interstitial H near the nitrided SiO2/4H-SiC(11-20) interface (0.2 Å into the 4H-SiC from interface 1, bonded to 1 N at charge +1, bonded to 1 Si at charge -1) was studied in HISS (remark: one site in one model; one charge is only metastable; the same calculation in HSE06 missed its lab check), where its thermodynamic charge-state transition energy (+1/0) measured from the valence band top of 4H-SiC equals 4.46 eV.